Simulation summary

Formula; Symmetry; Case; Theory; Remark; Result; measured
WAl12; Im-3; (001) surface, 11.3 Å film; LDA; -; electronic density of states near the Fermi level (within about 0.2 eV) 0.402 states/eV per atom; -
AlCu; C2/m, monoclinic; (100) surface plane, d_slab = 3.8 Å; r2SCAN+D3(BJ); -; electronic density of states near the Fermi level (within about 0.2 eV) 0.496 states/eV per atom; -
MoSi2C3; Imm2; (010) surface, 9.7 Å film; PBE; -; surface formation energy 1.51 J/m2; -
L12 Ni3Fe; Pm-3m, cubic; (111) surface plane, d_slab = 6.0 Å; PBEsol; -; "nearest-neighbor distance averaged over all atoms 2.435 Å; height difference between the highest and lowest nuclei in the film 3.985 Å; shortest interatomic distance d_min 2.429 Å"; -
Al2B3N4P; Imm2, orthorhombic; Si substitutional on B (site 1 of 3), with 16.7% silicon; r2SCAN+rVV10; -; "calculated widest band gap in the vicinity of the Fermi level 0.853 eV; calculated highest occupied to lowest unoccupied eigenvalue gap 0.000 eV"; -
Lu2YN3; Immm; (010) surface, 9.6 Å film; HSE06; -; calculated minimum vertical band gap 1.126 eV; -
CuAu-ordered Ga0.5Al0.5N; -; neutral Ga vacancy, pure-element reservoirs, 32-atom supercell; MACE-MPA-0 (machine-learned potential); -; defect formation energy 7.10 eV; -
W2MoSi6; Fmmm, orthorhombic; (010) surface plane, d_slab = 11.8 Å; PBE; -; calculated band-gap energy 0.00 eV; -
Nb2CN; P-3m1; (10-10) surface, 7.8 Å film; PBE; -; work function φ 3.60 eV; -
Ti2CSi; Pmn21; (100) surface, 8.9 Å film; PBEsol; -; electronic density of states near the Fermi level (within about 0.2 eV) 0.436 states/eV per atom; -
B1 PbS; -; (001) surface plane, d_slab = 12.0 Å; r2SCAN; -; calculated minimum vertical band gap 1.789 eV; bulk PbS (rocksalt, Fm-3m): smallest direct gap 0.41 eV (300 K)
CaMgRh4O8; F-43m, cubic; -; MACE-MPA-0 (machine-learned potential); -; bulk modulus B0 149 GPa; -
BaSrF2I2; -; sheet; MACE-MPA-0 (machine-learned potential); doubtful: the cell and its end members may not have kept one structure; mixing enthalpy ΔH_mix with respect to SrFI and BaFI in the same 2D structure 8.206 meV per atom; -
Al5PSbAs3; P1; neutral Al vacancy (next to 2 As and 2 P), 30-atom cell; HSE06; -; maximum local spin moment 0.244 μB; -
AuCuAl4; Cmme, orthorhombic; (110) surface plane, d_slab = 4.4 Å; PBEsol; -; calculated band-gap energy 0.00 eV; -
ordered SbSn0.25Ge1.75; P2, monoclinic; -; PBEsol; -; heat of formation 0.16 eV per atom; -
Y2Sc5InN8; Cmmm, orthorhombic; Zr substitutional on Y (site 2 of 2), with 16.7% zirconium; PBEsol; -; "calculated widest band gap in the vicinity of the Fermi level 0.412 eV; calculated highest occupied to lowest unoccupied eigenvalue gap 0.000 eV"; -
Al2CO; P-6m2, hexagonal; (11-20) surface plane, d_slab = 6.9 Å; MACE-MPA-0+D3(BJ) (machine-learned potential); -; surface formation energy 1.64 J/m2; -
WPBr; R3m, rhombohedral; sheet, 3 layers thick; PBE+D3(BJ); -; energy of cleavage 1.21 J/m2; -
breithauptite (NiSb); P63/mmc, hexagonal; neutral Sb vacancy, 48-site supercell, μ_Sb at the Sb-rich limit; r2SCAN; -; defect formation energy 2.09 eV; -
Cd2Sn2As3P; C2; -; PET-OMAD-S (machine-learned potential); -; average volume per atom 27.2 Å³ per atom; -
ZrTa7C8; P2/m, monoclinic; N substitutional on C (site 1 of 4), with 6.25% nitrogen; r2SCAN; -; "lattice parameter a 5.507 Å; lattice constant b 3.172 Å; lattice constant c 10.53 Å; ⟨dNN⟩ (dopant site, 6-fold coordination) 2.292 Å; per-atom volume change ΔV/V0 -0.253 %"; -
TlTaS3; Pnma, orthorhombic; (010) surface plane, d_slab = 3.5 Å; r2SCAN; -; ionisation energy 6.59 eV; -
WSeTe; Pm; -; r2SCAN+D3(BJ); -; heat of formation -0.34 eV per atom; -